Crystal	Space group	Case	Theory	Remark	Result	experiment
zirconium diphosphate	Pnnm, no. 58	As substituting for P, 1 in 8	r²SCAN+rVV10	-	calculated largest eigenvalue gap in the neighborhood of the Fermi level 4.981 eV; calculated ε(lowest unoccupied) − ε(highest occupied) 4.981 eV	-
Al₃Ga₂InN₆	P31m, no. 157	-	hybrid DFT (HSE06)	-	calculated largest eigenvalue gap in the neighborhood of the Fermi level 3.463 eV; calculated ε(lowest unoccupied) − ε(highest occupied) 3.463 eV	-
TiSrP₂O₈	C2/c, no. 15	Si substituting for P, 1 in 8	hybrid DFT (HSE06)	-	calculated largest eigenvalue gap in the neighborhood of the Fermi level 2.488 eV; calculated ε(lowest unoccupied) − ε(highest occupied) 2.069 eV; total magnetization of the cell 1 μ_B; largest atomic spin magnetic moment 0.718 μ_B	undoped TiSrP2O8 (phase not stated): optical gap 3.6 eV (UV absorption edge, UV-Vis absorption)
skutterudite iridium triarsenide	-	Rh substituting for Ir, 1 in 8	B3LYP	-	calculated largest eigenvalue gap in the neighborhood of the Fermi level 0.888 eV; calculated ε(lowest unoccupied) − ε(highest occupied) 0.888 eV	-
GeS₂O₈	C2/m, no. 12	-	rVV10	-	calculated largest eigenvalue gap in the neighborhood of the Fermi level 3.122 eV; calculated ε(lowest unoccupied) − ε(highest occupied) 3.122 eV	-
In5GaP3As3	Pmm2	-	TM	-	calculated largest eigenvalue gap in the neighborhood of the Fermi level 0.359 eV; calculated ε(lowest unoccupied) − ε(highest occupied) 0.359 eV	-
CrCdTlCl₆	P312, no. 149	neutral Cl-site vacancy, 27-atom cell	hybrid DFT (HSE06)	doubtful	calculated largest eigenvalue gap in the neighborhood of the Fermi level 2.373 eV	-
Mg2Al4Si5O18	Cccm	neutral Al vacancy (site 2 of 2), 58-atom cell	evGW0@r²SCAN	doubtful	calculated largest eigenvalue gap in the neighborhood of the Fermi level 3.018 eV	-
AgSe₂O₅	P1̄, no. 2	Cu substituting for Ag, 1 in 4	HSE06+D3(BJ)	doubtful	calculated largest eigenvalue gap in the neighborhood of the Fermi level 1.662 eV	-
Al₂Ca₃P₄	C2/c, no. 15	-	DSH	-	calculated largest eigenvalue gap in the neighborhood of the Fermi level 2.155 eV; calculated ε(lowest unoccupied) − ε(highest occupied) 2.155 eV	-
ZnCd₃S₄	R3m, no. 160	-	hybrid DFT (HSE06)	-	calculated largest eigenvalue gap in the neighborhood of the Fermi level 2.255 eV; calculated ε(lowest unoccupied) − ε(highest occupied) 2.255 eV	-
CaAu2O4	I41/a	S substituting for O, 1 in 16	hybrid DFT (HSE06)	-	calculated largest eigenvalue gap in the neighborhood of the Fermi level 2.992 eV; calculated ε(lowest unoccupied) − ε(highest occupied) 2.992 eV	-
LaSrNaBr₆	P3, no. 143	neutral Br-site vacancy (next to 8 Br, 2 La, 1 Na and 1 Sr), 27-atom cell	DD-RSH-CAM	-	calculated largest eigenvalue gap in the neighborhood of the Fermi level 3.983 eV; total magnetization of the cell 1 μ_B; largest atomic spin magnetic moment 0.188 μ_B	-
chalcopyrite copper gallium selenide	I4̄2d, no. 122	-	HSE03	-	calculated largest eigenvalue gap in the neighborhood of the Fermi level 1.176 eV; calculated ε(lowest unoccupied) − ε(highest occupied) 1.176 eV	band gap 1.73 eV (chalcopyrite, low temperature)
coesite (silicon dioxide)	-	Se substituting for O (site 2 of 5), 1 in 16	sX-LDA	-	calculated largest eigenvalue gap in the neighborhood of the Fermi level 4.647 eV; calculated ε(lowest unoccupied) − ε(highest occupied) 4.647 eV	undoped SiO2 (phase not stated): band gap 9.0 eV (300 K)
KNa2ScBr6	R3	-	HISS	-	calculated largest eigenvalue gap in the neighborhood of the Fermi level 5.501 eV; calculated ε(lowest unoccupied) − ε(highest occupied) 5.501 eV	-
BaNi2As2O8	R-3	Al substituting for Ni, 1 in 8	r²SCANh	doubtful: the moment doesn't fit the electron count, so bands are partly filled on this k-mesh	calculated largest eigenvalue gap in the neighborhood of the Fermi level 3.803 eV; calculated ε(lowest unoccupied) − ε(highest occupied) 0.000 eV; total magnetization of the cell 13.25 μ_B; largest atomic spin magnetic moment 1.693 μ_B	-
Ga₅InPAs₅	P2, no. 3	Te substituting for As (site 3 of 3), 1 in 10	hybrid DFT (HSE06)	-	calculated largest eigenvalue gap in the neighborhood of the Fermi level 1.008 eV; calculated ε(lowest unoccupied) − ε(highest occupied) 0.000 eV	-
In₁₅CdSe₁₆	P3m1, no. 156	-	r²SCAN+D3(BJ)	doubtful: the moment doesn't fit the electron count, so bands are partly filled on this k-mesh	calculated largest eigenvalue gap in the neighborhood of the Fermi level 0.539 eV; calculated ε(lowest unoccupied) − ε(highest occupied) 0.000 eV	-
W₂S₃Te	-	Bi substituting for W (next to 5 S and 1 Te) in a sheet, 1 in 12	hybrid DFT (HSE06)	-	calculated largest eigenvalue gap in the neighborhood of the Fermi level 0.552 eV; calculated ε(lowest unoccupied) − ε(highest occupied) 0.552 eV; total magnetization of the cell 1 μ_B; largest atomic spin magnetic moment 0.276 μ_B	-
perovskite zinc metagermanate	Pnma, no. 62	-	hybrid DFT (HSE06)	-	calculated largest eigenvalue gap in the neighborhood of the Fermi level 3.969 eV; calculated ε(lowest unoccupied) − ε(highest occupied) 3.969 eV	-
zinc-blende ZnO	-	-	DFT (PBEsol)	-	calculated largest eigenvalue gap in the neighborhood of the Fermi level 0.579 eV; calculated ε(lowest unoccupied) − ε(highest occupied) 0.579 eV	band gap 3.27 eV (zinc blende)
Hf₂InCuO₆	R3, no. 146	neutral Hf self-interstitial, 70-atom cell	DFT (LDA)	-	calculated largest eigenvalue gap in the neighborhood of the Fermi level 1.087 eV; calculated ε(lowest unoccupied) − ε(highest occupied) 1.087 eV	-
ZnCuCsSe₂	Cmme, no. 67	S substituting for Se, 25% S	hybrid DFT (HSE06)	-	calculated largest eigenvalue gap in the neighborhood of the Fermi level 3.126 eV; calculated ε(lowest unoccupied) − ε(highest occupied) 3.126 eV	-